First-principles data

Compound & Symmetry & Case & Theory & Remark & Result \\
\hline
(11-20)-oriented Zn$_{2}$SrAsSb surface & #156 & 6.5 Å film & DFT (PBE) & doubtful: it includes the strain energy of another functional's geometry & E$_{surf}$ 0.51 J m⁻² \\
(010)-oriented Nb$_{2}$TiN$_{3}$ surface & #63 & 7.6 Å film & r2SCAN meta-GGA & - & E$_{surf}$ 2.21 J m⁻² \\
cobalt monoboride & - & slab model of the (100) surface, about 8 Å thick & DFT (PBE) & - & unit-cell parameter a 3.061 Å; lattice parameter b 3.917 Å; mean nearest-neighbor separation 1.927 Å; vertical distance between the top and bottom atoms 6.691 Å \\
(110)-oriented anatase-type zirconia surface & - & 7.1 Å film & DFT (PBEsol) & - & IP 5.90 eV \\
Mg$_{3}$CaO$_{8}$ & #148 & neutral $\mathrm{Ca_{Mg}}$ defect, 24-atom cell, from the pure elements & DFT-LDA & - & energy of formation -0.33 eV \\
Pb$_{2}$TeSe & #123 & - & GFN1-xTB (tight binding) & - & mixing enthalpy with respect to Fm-3m PbTe and Fm-3m PbSe 39.53 meV atom⁻¹ \\
(100)-oriented hafnium oxide surface & #137 & 3.6 Å film & DFT (PBEsol) & doubtful & mean nearest-neighbor separation 1.988 Å; min. internuclear distance 1.988 Å \\
PdNiB & Pmn21 & (100) surface, 7.7 Å film & DFT (PBE) & - & density of states N(E) averaged over approximately E$_{F}$ ± 0.2 eV 0.516 states/eV per atom \\
fluorite-type cobalt disilicide & #225 & $\mathrm{Ga_{Si}}$ defect, 1 in 16 & DFT (PBE) & - & ΔE$_{sub}$ 0.73 eV \\
MoCrO4 & Cmmm & (100) surface, 6.5 Å film & DFT (PBE) & not the ground state & density of states N(E) averaged over approximately E$_{F}$ ± 0.2 eV 0.562 states/eV per atom; spin polarization near the Fermi level 79.51 %; largest on-site spin moment 2.374 μ_B \\
galena (lead sulfide) & #225 & $\mathrm{P_{S}}$ defect, 1 in 16 & DFT (PBEsol) & - & ΔE$_{sub}$ 1.76 eV \\
SrCa3O4 & R-3m & (11-20) surface, 3.4 Å film & DFT (PBE) & doubtful: it includes the strain energy of another functional's geometry & E$_{surf}$ 1.10 J m⁻² \\
MoSeTe & #156 & 2D form, 3 layers & rev-vdW-DF2 & - & mean nearest-neighbor separation 2.610 Å; vertical distance between the top and bottom atoms 17.07 Å; average interlayer distance d 6.786 Å \\
NiMgF$_{4}$ & #65 & - & mBJ & - & calculated bandgap energy 6.51 eV \\
SbNiO3 & R3 & neutral Sb-on-Ni antisite (site 1 of 2), 40-atom cell & DFT (PBE) & - & cell spin magnetic moment 1 μ_B; largest on-site spin moment 1.399 μ_B \\
GeSiO4 & Pc & (010) surface, 7.1 Å film & WC & doubtful: it includes the strain energy of another functional's geometry & E$_{surf}$ 1.47 J m⁻² \\